1. Bi2CuO4 (I4cm): r2SCAN meta-GGA calculated E_gap 1.43 eV [experiment: Bi2CuO4 (P4/ncc): band gap 1.8 eV (p-type)]
2. Mg3Rh4Al (P4/mmm, no. 123): r2SCAN meta-GGA average QTAIM atomic volume of Mg 5.1 Å3, average QTAIM atomic volume of Rh 23.5 Å3, average QTAIM atomic volume of Al 5.5 Å3
3. ZrCu3 (Fm-3m, no. 225): r2SCAN meta-GGA small-sphere absorption in water over the 400–700 nm range 19 μm²/μm³, small-sphere absorption in water over the 700–1350 nm range 8.1 μm²/μm³
4. YMgB (Cmcm, no. 63): r2SCAN meta-GGA principal EFG component V_zz at the B site -1.00 ×10²¹ V/m², η of the EFG at B 0.07, absolute value of eQV_zz/h at the boron nucleus 0.978 MHz, highest pure quadrupole resonance frequency of boron 0.489 MHz
5. K2LaBiO4 (P2/m, no. 10): r2SCAN meta-GGA absolute value of eQV_zz/h at the bismuth nucleus 75.6 MHz, highest pure quadrupole resonance frequency of bismuth 12.2 MHz
6. C15H10O6Zn (P2/c, no. 13): r2SCAN+rVV10 b-axis hole mass m_h,b 4.3 mₑ, hole mass parallel to the c-axis 6.5 mₑ
7. CeCu6O8I (Fm-3m, no. 225): HSE06 hybrid DFT calculated bandgap E_g for a single spin orientation 2.67 eV
8. BaZn2Sn2 (P4/nmm, no. 129): r2SCAN meta-GGA principal EFG component V_zz at the Ba site 3.59 ×10²¹ V/m², η of the EFG at Ba 0.00, absolute value of eQV_zz/h at the barium nucleus 20.5 MHz, highest pure quadrupole resonance frequency of barium 10.2 MHz
9. Y2Pd3AgSn4 (P-4m2, no. 115): r2SCAN meta-GGA colour parameter L* 75, a* value 2, b* value 4, CIELAB chroma C* 4
10. Y(CO3)(OH) (P212121, no. 19): r2SCAN + spin-orbit coupling valence-band spin-splitting energy 0.00 meV, spin-orbit-induced spin splitting in the conduction band 7 meV
11. TaPdGa (I4mm, no. 107): r2SCAN meta-GGA density of states at the Fermi level with spin-orbit coupling 0.38 per eV per atom
12. ScHfFeRu (P4mm, no. 99): r2SCAN meta-GGA maximum local spin magnetic moment μ_spin within a sphere 2.15 Bohr magnetons
13. Y5SiBi4 (I4/m, no. 87): r2SCAN+rVV10 C11 131 GPa, C12 36.4 GPa, C13 19.4 GPa, C33 147 GPa, C44 18.6 GPa, C66 35.2 GPa
14. Sr2MnGaO5 (Ima2): r2SCAN+U average QTAIM atomic volume of Sr 15.8 Å3, average QTAIM atomic volume of Mn 8.1 Å3, average QTAIM atomic volume of Ga 9.7 Å3, average QTAIM atomic volume of O 14.2 Å3
15. C6H6BrFeNO3S2 (P21/c, no. 14): r2SCAN+rVV10 enthalpy of formation -0.37 eV/atom
16. Rb3Y3NpTe8 (R-3m, no. 166): r2SCAN+rVV10 principal EFG component V_zz at the Rb site -3.36 ×10²¹ V/m², η of the EFG at Rb 0.47, absolute value of eQV_zz/h at the rubidium nucleus 10.9 MHz, highest pure quadrupole resonance frequency of rubidium 5.63 MHz, principal EFG component V_zz at the Y site -0.33 ×10²¹ V/m², η of the EFG at Y 0.47
17. Sr2RhIr3Si4 (P-4m2, no. 115): r2SCAN meta-GGA mean Bader charge on strontium atoms 1.38 e, mean Bader charge on rhodium atoms -0.83 e, mean Bader charge on iridium atoms -1.80 e, mean Bader charge on silicon atoms 0.87 e
18. NaClO4·2H2O (P-1, no. 2): r2SCAN+rVV10 C24 0.4 GPa, C25 -2.6 GPa, C26 0.5 GPa, C34 2.9 GPa, C35 0.4 GPa, C36 -0.4 GPa
19. LaNiRhIn2 (P4/nmm, no. 129): r2SCAN meta-GGA maximum ρλ over the transport axes 25.4 ×10⁻¹⁶ Ω m²
20. Rb4AmO4 (C2/m, no. 12): r2SCAN+rVV10 density of states at the Fermi level with spin-orbit coupling 0.37 per eV per atom
21. Tm6RuO12 (R-3, no. 148): r2SCAN meta-GGA (remark: 4f levels left out) calculated energy gap for the semiconducting spin direction 1.11 eV
22. NaAg2GaF6 (P21/c, no. 14): r2SCAN meta-GGA energy spacing of the two uppermost valence bands 0.00 eV
23. Ta3Ga2 (P4/mbm, no. 127): r2SCAN meta-GGA real dielectric function ε_1(633 nm) 3.3, dielectric loss factor ε″ at 633 nm wavelength 18
24. C7H6Cl3NO (P212121, no. 19): r2SCAN+rVV10 enthalpy of formation -0.17 eV/atom
25. RhIr2Sn4 (C2/m, no. 12): r2SCAN meta-GGA λ_dip (reflectance) 420 nm, reflectivity at the bottom of the spectral dip 42 %
26. silver tetraiodozincate (I-42m, no. 121): r2SCAN shifted to the HSE06 gap + spin-orbit coupling photon energy at which the direct absorption coefficient reaches 1 μm⁻¹ 3.01 eV, calculated energy difference ΔE (absorption onset minus band gap) 0.08 eV, photon energy at which the direct absorption coefficient reaches 10 μm⁻¹ 4.08 eV, α at 589 nm (direct transitions only) 0.00 per μm, ideal solar cell efficiency for a 0.5 μm thick absorber with direct absorption only 4.5 %
27. Ca4Pd3Ag (Pmm2, no. 25): r2SCAN meta-GGA per-atom electron population of the occupied Pd(4d) states 9.7, centroid of the occupied Pd 4d PDOS (E_F = 0) -2.70 eV, per-atom electron population of the occupied Ag(4d) states 9.9, centroid of the occupied Ag 4d PDOS (E_F = 0) -5.32 eV
28. MgHfCuAu (F-43m, no. 216): r2SCAN meta-GGA mean Bader charge on magnesium atoms 1.59 e, mean Bader charge on hafnium atoms 1.61 e, mean Bader charge on copper atoms -1.01 e, mean Bader charge on gold atoms -2.19 e
29. SnTa3Se6 (P63/mcm, no. 193): r2SCAN meta-GGA per-atom electron population of the occupied Sn(5s) states 1.9, centroid of the occupied Sn 5s PDOS (E_F = 0) -6.28 eV, per-atom electron population of the occupied Sn(5p) states 1.7, per-atom electron population of the occupied Ta(5d) states 4.0, centroid of the occupied Ta 5d PDOS (E_F = 0) -2.79 eV, per-atom electron population of the occupied Se(4p) states 4.4
30. La3CuAg2 (Cmmm, no. 65): r2SCAN meta-GGA colour parameter L* 77, a* value -4, b* value 4, CIELAB chroma C* 6
31. BaLaCu2Sb2 (P-3m1, no. 164): r2SCAN+rVV10 plasma frequency ω_p 2.15 eV, rms band velocity at the Fermi level 3.00 ×10⁵ m/s, electrical resistivity times electron MFP 34.8 ×10⁻¹⁶ Ω m², plasma frequency along the direction where it is lowest 0.38 eV, plasma frequency along the direction where it is highest 2.62 eV, product of resistivity and electron mean free path along the most favourable axis 23.6 ×10⁻¹⁶ Ω m²
32. YZnGa (P63/mmc, no. 194): r2SCAN meta-GGA small-sphere absorption in water over the 400–700 nm range 20 μm²/μm³, small-sphere absorption in water over the 700–1350 nm range 6.1 μm²/μm³